r2SCAN meta-GGA run on ScBC in P63/mmc finished: line resistivity at 8 nm linewidth and 300 K (square cross-section, r2SCAN with any spin-orbit coupling correction) = 22.0 μΩ·cm, r2SCAN Drude scattering time τ of electrons at room temperature, including any SOC correction = 34.5 fs, r2SCAN Ziman electron-phonon resistivity at 77 K, SOC-corrected where applicable = 0.16 μΩ·cm, r2SCAN plasma energy including any spin-orbit correction = 4.69 eV, d ln ρe-ph/dT at room temperature (r2SCAN, SOC-corrected where applicable) = 0.561 % per K, ratio of the largest to the smallest principal resistivity = 1.14
r2SCAN meta-GGA run on Sc5GeS5 in C2/m finished: line resistivity at 8 nm linewidth and 300 K (square cross-section, r2SCAN with any spin-orbit coupling correction) = 44.3 μΩ·cm, r2SCAN Drude scattering time τ of electrons at room temperature, including any SOC correction = 21.5 fs, r2SCAN Ziman electron-phonon resistivity at 77 K, SOC-corrected where applicable = 2.32 μΩ·cm, r2SCAN plasma energy including any spin-orbit correction = 2.95 eV, d ln ρe-ph/dT at room temperature (r2SCAN, SOC-corrected where applicable) = 0.401 % per K, resistivity anisotropy ρ_max/ρ_min (r2SCAN, with any spin-orbit correction) = 1.26